Computed values

Formula, Space group, System, Method, Remark, Result
"amorphous multicomponent oxide with In, Ga and Zn cations in a mole ratio of 1:4:1", -, "In atom (bonded to 5 O; 3.98 Å from the defect) at interstitial H (charge -1; as H on metal; nearest metals In at 1.9 Å, Ga at 1.9 Å, Zn at 2.6 Å, Ga at 2.8 Å and Zn at 3.1 Å)", r²SCAN, "such values missed their lab check, which had only other elements; a learned potential made the glass; usually not the lowest form at this charge; includes a lasting rearrangement of the glass", C_Q(¹¹⁵In) 127 MHz; asymmetry parameter η of the electric field gradient tensor 0.50
amorphous InGaZnO4, -, "Zn atom (bonded to 4 O; 2.84 Å from the defect) at an O vacancy holding one H (charge -1; as H on metal; the missing O was bonded to 1 In, 1 Ga and 1 Zn; nearest metals Zn at 1.7 Å, In at 1.9 Å, Ga at 2.3 Å, Ga at 2.6 Å and Ga at 3.1 Å)", HSE06 on r2SCAN geometries, "such values missed their lab check; a learned potential made the glass; it may ionize in a larger cell; metals trap two of the electrons, and in HSE06 such forms are almost never as stable as charge +1", ⁶⁷Zn quadrupolar coupling constant C_Q 10.0 MHz
an O vacancy near the interface of amorphous Al2O3 on β-Ga2O3(-201), -, 3.3 Å into the β-Ga2O3 from interface 1, HSE, one site in one model; this method missed its lab check, (+2/0) charge transition level above the VBM of β-Ga2O3 3.06 eV
(100) surface of β-ZrF4, -, "ligand transfer F* + Zn(CH3)2 → CH3* + ZnF(CH3), which hands CH3 to a top Zr atom (originally bonded to 6 F), A = 1.54 nm² per surface cell", rev-vdW-DF2//r2SCAN+rVV10, r2SCAN+rVV10 missed its lab check on barriers; the saddle covers only part of the step; the saddle may be that of another motion, E_a from the adsorbed state 0.11 eV; E_TS relative to the separated reactants -0.24 eV; energy barrier of the back reaction from the adsorbed products 0.06 eV; overall barrier including desorption (largest rise from any state to a later one) 1.61 eV
amorphous Si3N4 surface with 4.3 F/nm² and 4.3 NH/nm², -, "etch step (*N)2SiF2 + H(g) → (*N)SiF2• + *NH (H• breaking the Si-N back bond, from the N side; once the site has reacted with 1 HF), starting coordination of one Si at the site: 2 F at 1.58, 1.58 Å + 2 N at 1.72, 1.74 Å, scissile bond 1.74 Å, A_cell = 1.16 nm²", r2SCAN+rVV10, "its edge-sharing tetrahedra may be unusually reactive; one patch of a glass that a learned potential made; one site of one small amorphous model; the surface is metastable, as it has a lower form", "zero-point term in the energy of reaction, referenced to the separated reactants 0.27 eV"
SiH3SiHSiH3 on the Sc/Si-terminated ScSi(010) surface (c < a < b setting), -, -, rev-vdW-DF2, this method missed its lab check, ΔE_f [SiH4(g)/H2(g) reference] -1.85 eV
amorphous In-Zn oxide (In:Zn = 5:1), -, "O atom (bonded to 3 In; 2.96 Å from the defect) at interstitial H (charge -1; as H on metal; nearest metals In at 1.8 Å, In at 2.1 Å, In at 2.8 Å, In at 3.1 Å and In at 3.2 Å)", r²SCAN, such values missed their lab check; a learned potential made the glass; usually not the lowest form at this charge, ¹⁷O QCC (C_Q) 5.13 MHz; asymmetry parameter η of the electric field gradient tensor 0.34
hexagonal tungsten carbide (WC), P-6m2, "unsupported (0001) film with a thickness of 1.28 nm, made, 9-atomic-layer slab, W termination on both surfaces, ordered F overlayer adsorbed on the upper one at a coverage of 6.8 atoms/nm²", PBEsol on rescaled r2SCAN geometries, this method missed its lab check on elements' work functions, WF (avg. of top and bottom faces) 4.56 eV
P21/c monoclinic phase of Hf0.5Zr0.5O2 with Ba dopants on 6.25% of cation sites and W co-dopants on 6.25%, -, "0 GPa, Hf14Zr14Ba2W2O64 quasirandom supercell, single configuration", HSE06 on r2SCAN+rVV10 geometries, not checked against measurements, "highest occupied level relative to that of the polar Pca2_1 phase, aligned at the anions -0.02 eV; conduction-band offset relative to the polar Pca21 phase (anion-aligned) 0.18 eV"
gaseous Mg(iPr-amd)2, -, "name: bis(N,N'-diisopropylacetamidinato)magnesium", binary-encounter-Bethe (BEB) theory on Hartree-Fock orbitals with an ωB97M-V threshold, this method missed its lab check, maximum total ionisation cross section by electron impact 50.9 Å²
inward diffusion of H at the N-terminated ε-TaN(10-11) surface, -, "from the most stable adsorbed state of H to its most stable absorbed state at depth ≤ 2.15 Å, at 1.2 atoms/nm²", rev-vdW-DF2, not checked against measurements, zero-point-exclusive overall barrier height 1.35 eV; barrier zero-point correction ΔZPE 0.02 eV; pre-exponential factor at 300 °C 8.9e+12 s⁻¹
SiH3CH3 adsorbed on Ru/Si-terminated CsCl-type RuSi(110) precovered with 13.4 O per nm², -, 0.97 nm² cell, optB88-vdW//rev-vdW-DF2, the same calculation in rev-vdW-DF2 missed its lab check on clean surfaces; the surface itself rearranges; the layer rearranges into a lower form than its reference; it may split as it lands; may include a further rebuilding of the surface; it binds differently on the clean surface, adsorption energy penalty vs. the clean surface (positive = weaker binding) 1.08 eV
gallium phosphide (GaP), -, "Sn-for-P substitution (Sn(P)), charge 0, spin 1/2, about C1 symmetry, nucleus: P with 4 Ga at 2.33 to 2.37 Å, 3.97 Å from the atom with the most spin", HSE, the isotropic part lacks core polarization, ³¹P isotropic hyperfine interaction a_iso 22.5 MHz; b(³¹P) (A∥ = a + 2b) 13.6 MHz
tetragonal tungsten disilicide (WSi2), I4/mmm, interstitial Be atom (Be(i)), r²SCAN, -, q_Bader(Be) 1.39 e; local magnetic moment on Be 0 Bohr magnetons; relaxation volume 9.2 Å3; shortest beryllium-silicon distance 2.01 Å; shortest beryllium-tungsten distance 2.50 Å
"initially bare Pd(111), after adsorbing 1.3 F per nm²", -, 0.79 nm² cell, r2SCAN+rVV10, from a provisional projection; its electronic state is in doubt; r2SCAN+rVV10's magnetism here may be an artefact, "average ICOHP(F–Pd) (added F at fcc site, bound to 3 Pd) -1.14 eV; mean ICOBI per F–Pd bond for F adsorbed in an fcc hollow and coordinated to 3 Pd 0.15"
fcc Cu Σ5(210)[001] STGB (Ni on a host site at the boundary), -, "uniaxial tensile strain along the GB normal at 0 K with fixed transverse dimensions, one nickel atom per 0.14 nm² of GB, bicrystal of 30 sites, 3.6 Å wide at its narrowest, 12 Å between GBs", GGA-PBEsol, "not checked against measurements; the boundary hardly binds this guest, so it's unlikely to reach this coverage; too small to tell from the scatter between runs", change in ideal tensile strength relative to the clean grain boundary -3.1 %
amorphous Ga-Zn oxide (Ga:Zn = 2:1), -, "Zn atom (bonded to 3 O; 3.92 Å from the defect) at an O vacancy (charge +2; the missing O was bonded to 2 Ga and 1 Zn; nearest metals Ga at 2.3 Å, Zn at 2.3 Å, Ga at 2.4 Å, Ga at 3.1 Å and Ga at 3.4 Å)", HSE06 on r2SCAN geometries, such values missed their lab check; a learned potential made the glass, ⁶⁷Zn quadrupolar coupling constant C_Q 53.4 MHz
a single Zn adatom on monolayer WSe2, -, -, transition-state theory on r2SCAN+rVV10, "this method missed its lab check on barriers; only a scale, as the barrier is under 3 kT", "rate constant k_hop(25 °C) per path, easiest direction 2.6e+11 s⁻¹; rate constant k_hop(100 °C) per path, easiest direction 3e+11 s⁻¹; rate constant k_hop(250 °C) per path, easiest direction 3.7e+11 s⁻¹; rate constant k_hop(400 °C) per path, easiest direction 4.1e+11 s⁻¹"
amorphous indium-gallium oxide (2:1 In:Ga), -, "In atom (bonded to 5 O; to 6 O without the defect; 3.84 Å from the defect) at interstitial H (charge -1; as a hydroxyl; nearest metals In at 2.4 Å, In at 2.5 Å, In at 2.5 Å, In at 2.9 Å and Ga at 3.2 Å)", r²SCAN, "not checked against measurements; a learned potential made the glass; it may ionize in a larger cell; metals trap two of the electrons, and in HSE06 such forms are almost never as stable as charge +1; includes a lasting rearrangement of the glass; without the cell's charged background, about 0.2 eV higher per unit of positive charge; with the core hole its sign may differ", "initial-state In 1s core-level shift (CLS) from the mean In binding energy in the defect-free film 0.25 eV; In 1s binding energy shift in the initial-state approximation, relative to the same atom without the defect 0.18 eV"
bare Rh(111) surface, -, "reaction ZnEt* → Zn* + Et* (further dissociation; following ZnEt2 → ZnEt* + Et*; the grafted Zn is bonded to three Rh of the surface), lateral cell area of 0.99 nm²", r2SCAN+rVV10, r2SCAN+rVV10's magnetism here may be an artefact, QTAIM (Bader) charge of the reacting Rh atom at the transition state 0.06 e; QTAIM (Bader) charge of the reacting Zn atom at the transition state 0.42 e; QTAIM (Bader) charge of the reacting C atom at the transition state -0.12 e
an O vacancy near the interface of amorphous La2O3 on amorphous SiO2, -, "0.5 Å into the amorphous La2O3 from interface 1, at a site bonded to 2 La + 1 Si", HSE, one site in one model; not converged with the cell's size; this method missed its lab check; includes rebonding, "charge transition level above the a-La2O3 VBM for +1 → 0, at the fixed geometry of the initial charge state 4.67 eV; Franck-Condon relaxation energy in charge state 0 after the vertical transition from +1 2.53 eV; charge transition level above the a-La2O3 VBM for 0 → +1, at the fixed geometry of the initial charge state 0.35 eV; Franck-Condon relaxation energy in charge state +1 after the vertical transition from 0 1.80 eV; total mass-weighted displacement, +1/0 16.7 amu^½ Å"
adsorbate-free In2O3(111) in the bixbyite structure, -, "surface O atom (bonded to 3 In, and to Ti of the adsorbate; 0.5 Å below the adsorbate-free surface's top heavy atom; O-In 2.13 to 2.22 Å, O-adsorbate Ti 2.46 Å) beside reacted TiCl4 (split into Cl3Ti (on In and O) and Cl (on In)), surface coverage 0.56 nm⁻²", r2SCAN ΔSCF on r2SCAN+rVV10 geometries, "its lab check passed, but had no case like this; other products may be lower", "O 1s binding energy (referenced to the vacuum level of the adsorbate-free surface, calibrated to one measured line) 534.97 eV; O 1s binding energy shift relative to the substrate peak 0.03 eV; ΔBE_initial(O 1s) vs. substrate peak 0.09 eV; final-state term of ΔE_B(O 1s) relative to the substrate peak -0.06 eV"
bare (-111) surface of monoclinic ZrO2, -, "Si atom (in C3H9OSi; bonded to O and 3 C) of reacted SiMe3(OH) (split into C3H9OSi (on Zr) and H (on O)), surface coverage 0.75 nm⁻²", PBEsol ΔSCF on r2SCAN+rVV10 geometries, not checked against measurements; other products may be lower, core-level Si 2p3/2 binding-energy shift (relative to Si bonded to O and 3 C in gaseous SiMe3(OH)) -1.07 eV
monoclinic HfO2, P21/c, "Y on Hf's site next to a vacancy of O, on the O site with 3 Hf neighbours at a mean 2.08 Å, net spin 0 μB at charge -1 and 1 μB at charge -2", DD-r2SCAN + one-dimensional multiphonon theory with HSE06 coupling, "the pair isn't bound at some charges; from an extrapolated curve; such values missed their lab check badly, and real capture can be far faster", electron capture cross section by direct multiphonon emission at 300 K for the defect in charge state -1 6.9e-17 cm²
Pd2Si, P-62m, "Mn migration by the vacancy mechanism, on Pd's site, paired with a vacancy of Pd", optB86b-vdW on r2SCAN geometries, not checked against measurements; activation energies built on it missed their lab check, "E_m in the (001) plane 1.25 eV; upper bound on the barrier to 3D long-range migration, E_m 1.41 eV; highest saddle-point energy for solute jumps, relative to the most stable solute–vacancy pair 0.98 eV"
aluminum nitride (AlN), -, "Mn-for-Al substitution (Mn(Al)), charge 0, spin 2, about C3v symmetry, nucleus: Al with 4 N at 1.88 to 1.91 Å, 3.09 Å from the atom with the most spin, mean of 3 alike", DD-PBE0 on HSE06 geometries, -, ²⁷Al quadrupolar coupling constant -2.59 MHz; net spin within the atom's Voronoi cell 0.007 electrons
"SiH2I adsorbate on RhSi(011) in the MnP structure type (axis setting b < a < c), Si-terminated and precovered with 8.8 Cl atoms per nm²", -, lateral cell area: 1.58 nm², optB88-vdW//rev-vdW-DF2, the same calculation in rev-vdW-DF2 missed its lab check on clean surfaces, "E_form (ref. SiH4(g), HI(g), H2(g)) -1.81 eV; adsorption energy penalty vs. the clean surface (positive = weaker binding) 0.42 eV"
substitutional C on an O site with added H near the amorphous HfO2/amorphous InGa3Zn2O8 interface, -, "0.1 Å deep in a-HfO2, measured from interface 1", HSE, one site in one model; its depth differs with its charge, total spin magnetisation in charge state +5 0.00 Bohr magnetons
Ga at the Σ19 (116)[1-10] STGB in bcc Mo, -, area per solute atom of 0.61 nm², r²SCAN, only its sign was checked against measurements, "Rice-Wang change in work of separation per solute atom, solute at its most stable site on either fracture surface (negative if embrittling) -0.79 eV; change in the Griffith work of interfacial separation due to the solute (most stable site on either fracture surface) -0.21 J m⁻²"
"β-Ga2O3(010), hydroxylated, terminal OH 5.8 nm⁻², bridging OH 5.8 nm⁻²", -, "reaction OH* + EtOH → OEt* + H2O (surface group's replacement), lateral cell area of 1.37 nm²", r2SCAN+rVV10, -, "d(H–O) at the TS (bond formed) 1.13 Å; d(Ga–O) at the TS (bond formed) 1.96 Å; R(O-H) in the transition-state geometry, bond broken 1.31 Å; R(Ga-O) in the transition-state geometry, bond broken 2.22 Å; lower bound on the imaginary frequency of the transition state 431 cm-1"
amorphous indium-zinc oxide (1:5 In:Zn), -, "O atom (bonded to 1 In and 3 Zn; 3.22 Å from the defect) at an O vacancy (charge 0; the missing O was bonded to 1 In and 3 Zn; nearest metals Zn at 1.7 Å, Zn at 1.7 Å, Zn at 1.7 Å, In at 2.5 Å and In at 3.4 Å)", r²SCAN, not checked against measurements; a learned potential made the glass; with the core hole its sign may differ, "initial-state O 1s core-level shift (CLS) from the mean O binding energy in the defect-free film 0.04 eV; O 1s binding energy shift in the initial-state approximation, relative to the same atom without the defect 0.04 eV"
rutile titanium dioxide, -, "pair made of an Al-for-Ti substitution and a F-for-O substitution (Al(Ti)–F(O)), charge -1, spin 1/2, about C1 symmetry, nucleus: F with 1 Al at 1.91 Å and 2 Ti at 2.18 to 2.20 Å, part of the defect, 4.44 Å from the atom with the most spin", DD-PBE0 on HSE06 geometries, -, a_iso(¹⁹F) -0.51 MHz; ¹⁹F dipolar hyperfine coupling T (A∥ = A_iso + 2T) 0.34 MHz; net spin within the atom's Voronoi cell 0.000 electrons